First-principles data

With LAK on r2SCAN geometries, we obtain for an O atom (bonded to 1 Ga and 3 Zn; 2.55 Å from the defect) (the higher in coupling of 2 such) at an O vacancy with one H 2.4 Å away (charge -1; as H on metal; the missing O was bonded to 4 Zn; the metals nearest to the vacant site are Zn at 1.6 Å, Zn at 1.6 Å, Zn at 1.8 Å, Zn at 2.3 Å and Zn at 3.2 Å) in Ga-Zn-O in the amorphous phase (Ga:Zn at. ratio 1:5) (remark: such values missed their lab check; a learned potential made the glass; the structure isn't a minimum in HSE06; it may ionize in a larger cell; metals trap two of the electrons, and in HSE06 such forms are almost never as stable as charge +1) a ¹⁷O quadrupole coupling constant (C_Q) of 3.06 MHz.

With r²SCAN, we obtain for the Hf$_{\mathrm{Si}}$–Cu$_{\mathrm{i}}$ pair in α-quartz silica (lowest-energy structure taken separately for each charge) (remark: not checked against measurements) a (2+/+) level relative to the valence band maximum of 0.66 eV, a pressure derivative of the (+2/+1) level position above the valence-band maximum of 67 meV/GPa and a pressure coefficient of the depth of the (+2/+1) charge transition level below the conduction band edge of 26 meV/GPa.

Calculations on Rh(acac)(CO)$_2$* → Rh(CO)$_2$* + acac* on Rh(211) with 4.5 Si per nm² preadsorbed (1.78 nm² cell, acac: acetylacetonate) with harmonic transition-state theory on optB88-vdW//rev-vdW-DF2 (remark: the same calculation in rev-vdW-DF2 missed its lab check on clean surfaces' barriers; the saddle has no imaginary mode on a rigid slab; an earlier saddle may be higher; may be too fast, as any rise to the separated fragments isn't counted) yield a log10(k$_f$/s⁻¹) at 200 °C of 6.5, a log10(k$_f$/s⁻¹) at 300 °C of 7.5, a log10(k$_f$/s⁻¹) at 400 °C of 8.3 and a log10 of the probability of reaction per surface impingement from the gas at 300 °C of 0.0.

Calculations on an O atom (bonded to 1 Ga and 2 Zn; 3.15 Å from the defect) at an O vacancy holding one H (charge +1; as H on metal; the missing O was bonded to 2 In and 2 Zn; nearest metals Zn at 1.9 Å, Zn at 1.9 Å, In at 2.1 Å, In at 2.5 Å and Zn at 3.7 Å) in a-In–Ga–Zn–O with cation ratio In:Ga:Zn = 3:1:1 with LAK on r2SCAN geometries (remark: such values missed their lab check; a learned potential made the glass) yield a ¹⁷O quadrupole coupling constant (C_Q) of 4.94 MHz.

Calculations on the gas-phase ion-pair formation e⁻ + NbF4(OtBu) → NbF3(OtBu)⁺ + F⁻ + e⁻ with ωB97M-V//ωB97X-D3(BJ) (remark: not checked against measurements) yield a thermochemical threshold at 0 K of 8.82 eV.

Calculations on the ligand transfer O* + SiF4 → O-SiF3* + F*, which hands F to a top Zr atom (originally bonded to 6 O) on bare monoclinic ZrO2(-111) (1.33 nm² cell) with rev-vdW-DF2//r2SCAN+rVV10 (remark: not checked against measurements; a higher saddle may lie on the way; the saddle covers only a later part of the step) yield an energy barrier from the adsorbed state of 0.08 eV and a transition state energy with respect to the separated reactants of -1.50 eV.

Calculations on an ordered alloy with Cd substituting for 1 of 16 Cu atoms in copper [Fm$\bar{3}$m] (Cu$_{15}$Cd (neutral, Im-3m), loaded in tension along [110] with the transverse and shear stresses relaxed) with PBEsol (remark: not checked against measurements; earlier instabilities weren't tested) yield a theoretical tensile strength, taken at the first true-stress peak of 4.63 GPa, an engineering tensile strain at peak stress of 6.8 % and a relative change in ideal tensile strength (ITS) compared with the undoped material of -18.5 %.

Calculations on outward migration of atomic boron at the aluminum-terminated (100) surface of NiAl (B areal density 1.5 nm⁻², from the energetically preferred site 2.15–4.3 Å below the surface to that in the top 2.15 Å) with r2SCAN+rVV10 + harmonic transition-state theory on rescaled rev-vdW-DF2 geometries and vibrations (remark: not checked against measurements; run without spin, though it may be magnetic; a lower route may have been missed) yield a log10 of the rate coefficient in 1/s at 200 °C of 10.2, a log10 of the rate coefficient in 1/s at 300 °C of 10.7 and a log10 of the rate coefficient in 1/s at 400 °C of 11.0.

Calculations on Si on Hf's site next to interstitial H in HfSiO4 [I41/amd] (charge +2, spin 1/2, about C1 symmetry, nucleus: Si with 4 O at 1.58 to 1.67 Å, 1.67 Å from the atom with the most spin) with DD-PBE0 on HSE06 geometries yield a Voronoi spin population of the atom of -0.012 electrons.

With LC-ωPBE-D3(BJ)/SMD//B3LYP-D4, we obtain for aqueous-phase Si–O bond scission in the SiO$_2$ cluster model Si(OSiH$_3$)$_3$-OH by HF in the presence of H$_3$PO$_4$ (with 3 extra water molecules treated explicitly, 1 mol L⁻¹ preassembled etchant, via an associative pathway) (remark: this method missed its lab check) a Gibbs free energy of the first intermediate (adduct) relative to the separated reactants at 25 °C of 41.4 kJ/mol.

Calculations on TaCl$_5$* dissociation to TaCl$_4$* + Cl* on the (110) face of Al-terminated Al$_3$Ta carrying 3.6 CH$_3$CH(CH$_2$)CH$_3$ per nm² (supercell area of 1.4 nm²) with r2SCAN+rVV10//rev-vdW-DF2 (remark: the same calculation in rev-vdW-DF2 missed its lab check on clean surfaces' barriers; the layer rearranges into a higher form than its reference, and a lower one may exist) yield a reaction barrier measured from the adsorbed reactant of 0.29 eV, a transition-state energy relative to the gas-phase reactant of -0.35 eV and a transition-state destabilization relative to the clean surface, both energies referenced to the gas (positive = less stable) of 1.86 eV.

Calculations on a N monomer on bare RuAl(110) with transition-state theory on r2SCAN+rVV10 with rev-vdW-DF2's prefactor (remark: this method missed its lab check on barriers; the program warned about an electronic state; the slab's magnetism may be an artefact) yield a rate constant k$_{hop}$(25 °C) per path, easiest direction of 2e-09 s⁻¹, a rate constant k$_{hop}$(100 °C) per path, easiest direction of 4.5e-05 s⁻¹, a rate constant k$_{hop}$(250 °C) per path, easiest direction of 4.0 s⁻¹ and a rate constant k$_{hop}$(400 °C) per path, easiest direction of 2300 s⁻¹.